Calculated properties

BaSrSeSO8 (space group P3m1, No. 156), ε_biax = +0.5% in the (10-10) plane
functional: vdW-DF-cx
calculated lowest direct bandgap: 4.077 eV